First-principles data

Al2 In1 Ir3 in P4/mmm, #123
functional: r2SCAN meta-GGA
optical reflectivity R at 450 nm: 43 %
optical reflectivity R at 550 nm: 45 %
optical reflectivity R at 633 nm: 47 %
optical reflectivity R at 650 nm: 47 %

Ni3InGe2 in P6/mmm
functional: r2SCAN meta-GGA
absorption cross section per unit volume of a small sphere in water from 400 to 700 nm: 22 μm²/μm³
absorption cross section per unit volume of a small sphere in water from 700 to 1350 nm: 4.5 μm²/μm³

Li2 Pb1 Sb2 Sr1 in P-3m1, #164
functional: r2SCAN+rVV10
hull distance: 10 meV per atom
cohesive energy: 3.06 eV/atom
ρ: 5.80 g/cm3
DFT+SOC formation energy: -0.734 eV/atom

W2Ru3Os3 in Pm
functional: r2SCAN meta-GGA
⟨q_Bader⟩(W): 0.98 e
⟨q_Bader⟩(Ru): -0.23 e
⟨q_Bader⟩(Os): -0.43 e